HSE06 hybrid DFT run on Ba-Cd-Zn compound BaCdZn2 [R3m] finished: min. optical phonon freq. at Γ (imag. as negative) = 57.18 cm⁻¹